{"formula": "hexagonal-diamond Ge(0001) surface", "sg": "P6_3/mmc", "case": "13.2-Å-thick slab passivated with hydrogen", "xc": "PET-OMAD-S (machine-learned potential)", "E_surf with the bulk solid and H2 molecules as reference states [J/m2]": 0.270}